| crystal | space group | system | functional | remark | result |
|---|---|---|---|---|---|
| methylated amorphous SiO2 (a model of SiOCH), with 2.8 Si-CH3 and 1.4 OH per nm² | - | 1,2-ethanedithiol adsorbed, 1.45 nm² cell | rev-vdW-DF2//r2SCAN+rVV10 | not checked against measurements; one patch of a glass that a learned potential made; the slab may have a lower form | molecular ΔE_ads (negative for binding) -0.78 eV |
| orthorhombic disilicon dinitride oxide (Si₂N₂O) | Cmc2₁, #36 | hydrogen interstitial defect adjacent to antisite oxygen on the nitrogen sublattice, charge +1, spin 1/2, about C1 symmetry, nucleus: Si with 1 O at 1.62 Å and 3 N at 1.72 to 1.73 Å, 2.85 Å from the atom with the most spin | DD-PBE0 on HSE06 geometries | this charge is never the stable one | spin-up minus spin-down electron count in the atom's Voronoi cell -0.001 electrons |
| Zr2Si | I4/mcm | - | r2SCAN + spin-orbit coupling + Boltzmann transport | the same calculation in r2SCAN missed its lab check | a-axis phonon-limited resistivity at 295 K 30.9 μΩ-cm; electrical resistivity due to phonon scattering at 295 K, current along c 12.0 μΩ-cm; orientationally averaged phonon-limited resistivity at 295 K 20.2 μΩ-cm |
| InGaZnO₄ (amorphous, low density, 4.75 g/cm³) | - | Ga atom (bonded to 4 O at 1.80 to 1.90 Å), undefected host, quenched structure no. 2 | LAK on r2SCAN geometries | such values missed their lab check; a learned potential made the glass | ⁷¹Ga quadrupole coupling constant (C_Q) 20.1 MHz |
| cubic carbon (C) | Fd3̄m, #227 | carbon self-interstitial adjacent to a substitutional arsenic atom, charge 0, Cs symmetry, atom: the defect's C, with 3 C and 1 As as neighbours | r2SCAN | the defect's name may not fit its relaxed structure; the defect has a further local mode, which wasn't calculated | highest single-atom vibrational wavenumber with all other atoms frozen 1420 cm^-1; ν̃_E (intermediate-stiffness axis, all other atoms fixed) 1144 cm^-1; Einstein wavenumber along the softest principal axis (all other atoms fixed) 874 cm^-1 |
| reaction CH₃C(CH)CC(CH₂)CH₃* + O* → CH₃C(CH)CC(CH)CH₃* + OH* on the Ru(101̄1) surface | - | - | rev-vdW-DF2 | not checked against measurements | ΔE_r (each adsorbed species calculated separately) 0.17 eV |
| amorphous TiO₂ with 4.1×10¹⁴ OH/cm² | - | reaction [C5H7O2]* + HfCl4 → Cl* + [C5H7O2]HfCl3* at a full inhibitor layer of acetylacetone (enol) (bound by Hacac + OH* → C5H7O2* + H2O; 2.0 per nm²), less one molecule per cell,, cell footprint 1.46 nm² | r2SCAN+rVV10 | not checked against measurements; one patch of a glass that a learned potential made | ΔE, separated reactants → adsorbed products -1.20 eV |
| zero-bias junction of w-Al₀.₇₅Sc₀.₂₅N(0001) with Zr-terminated ZrN(111) on both sides | - | 8-cation-layer film, minority cations ordered in zigzag chains, NaCl-type ZrN electrodes strained to the film's lattice, monodomain, sharp interfaces | LDA on r2SCAN+rVV10 geometries | the same calculation in r2SCAN+rVV10 missed its lab check; a band edge is near the Fermi level in r2SCAN+rVV10, so carriers may spill into the film; includes any change in the interface's bonding | n-type SBH difference between polarization states (away from minus toward the electrode) -1.03 eV |